When the Mg_In–V_In pair in bixbyite In₂O₃ (on the In site with 6 O neighbours at a mean 2.18 Å and the In site with 6 O neighbours at a mean 2.19 Å, net spin 2 μB at charge 0 and 1 μB at charge -1) is calculated with HISS, the mass-weighted displacement ΔQ between the charge states (0/-1) is 4.63 amu^½ Å and the largest displacement of an atom between the charge states (0/-1) is 0.65 Å.

We ran DFT-r2SCAN on a Zr_Hf center in HfO₂ (Pca2₁, #29) (net spin 0 μB at charge 0 and 1 μB at charge -1) and found that its mass-weighted displacement ΔQ between the charge states (0/-1) is 1.98 amu^½ Å and its largest displacement of an atom between the charge states (0/-1) is 0.18 Å.